Calculated properties

Compound; Space group; Functional; Theoretical onset–gap separation (E_onset − E_gap) [eV]; Lowest photon energy with direct absorption coefficient α_dir ≥ 10 μm⁻¹ [eV]; Coefficient of direct absorption for 589 nm light [per μm]; Ideal solar cell efficiency for a 0.5 μm thick absorber with direct absorption only [%]
Ba2InAsSe5; Cmc21; r2SCAN+rVV10 shifted to the HSE06 gap; 0.53; 2.54; 0.28; 13.6
Rb2HgSnSe4; I-42m; r2SCAN+rVV10 shifted to the HSE06 gap; 0.04; 2.95; 0.00; 12.3
Sr3ZnSb2O9; P-3m1; r2SCAN shifted to the HSE06 gap; 0.94; 4.91; 0.00; 2.9
MgRuTaO6; P4_2nm; r2SCAN shifted to the HSE06 gap; 0.08; 2.71; 0.00; 12.6
Ca2MnTcN4; Pmmn; r2SCAN shifted to the HSE06 gap; 0.28; 1.37; 17; 23.0
BiCdS2Br; C2/m; r2SCAN shifted to the HSE06 gap + SOC; 0.27; 2.68; 0.00; 13.6
AgInCl5; C2/c; r2SCAN+rVV10 shifted to the HSE06 gap; 0.08; 1.63; 0.29; 19.4
PaTiCl6; C2/m; r2SCAN+U+rVV10 shifted to the HSE06 gap; 0.53; 2.90; 0.00; 7.0